Simulation summary

Crystal & Case & Theory & Remark & Bottom of the slab's unoccupied states relative to vacuum at the end of the step, with any evolved gas removed [eV] \\
\hline
slab of Si(110) whose top-layer atoms are each capped with one H & etch step (*Si)(*SiH)2Si(OH) + H2O(g) + H2O(g) → (*Si)(*SiH)Si(OH)2 + *SiH2 + H2O(g) (H2O breaking the Si-Si chain bond, with a second H2O as the proton's relay), simulation cell of 1.25 nm² & r²SCAN+rVV10 & its k-points omit Γ, so the gap may be too wide & -3.15 \\
α-quartz SiO2(0001) with 9.7 geminal silanols per nm² & etch step (*O)SiF3 + MeOH(g) → *OH + SiF3(OCH3)(g) (MeOH breaking the last Si-O back bond; once the site has reacted with 1 HF), 1.44 nm² cell & HSE06-D3(BJ)//r²SCAN+rVV10 & - & -1.23 \\